DFT results

crystal & symmetry & functional & remark & net spin moment [μ_B/atom] \\
\hline
LiO$_{4}$PbTl & Imma & HSE06 & - & 0.00 \\
CS$_{2}$Tm$_{3}$ & Immm & r²SCAN & 4f moments left out & 0.00 \\
Cu$_{2}$Ge & Pnma & r²SCAN & - & 0.00 \\
Ba$_{2}$Cu$_{2}$Se$_{5}$Zr & C2/m & HSE06 & - & 0.00 \\
C$_{3}$Nb$_{2}$Ti & P$\bar{3}$m1 & r²SCAN & - & 0.00 \\
Li(C$_{2}$H$_{3}$N)(BF$_{4}$) & P2$_{1}$/c & r²SCAN & - & 0.00 \\
Er$_2$CS & R$\bar{3}$m, #166 & r²SCAN+rVV10 & 4f moments left out & 0.00 \\
CClLaN$_{2}$ & P2$_{1}$/m & r²SCAN+rVV10 & - & 0.00 \\
Er$_{3}$RhZn$_{2}$ & P$\bar{3}$m1 & r²SCAN & 4f moments left out & 0.00 \\
Ca$_{2}$InO$_{6}$Ta & P2$_{1}$/c & PBEsol & - & 0.00 \\
Al$_{4}$Mg$_{3}$O$_{9}$ & Cmm2 & HSE06 & - & 0.00 \\
H$_{2}$Na$_{2}$Pd & I4/mmm & r²SCAN+rVV10 & - & 0.00 \\
orthorhombic perovskite O$_{3}$PbRu & Pnma & r²SCAN & - & 0.40 \\
Bi$_{4}$S$_{3}$Te$_{3}$ & Cm & rev-vdW-DF2 & - & 0.00 \\
N$_{3}$Na$_{3}$W & Cc & HSE06+D3 & - & 0.00 \\
HfO$_{12}$Rb$_{2}$Te$_{3}$ & R$\bar{3}$m & r²SCAN & - & 0.00 \\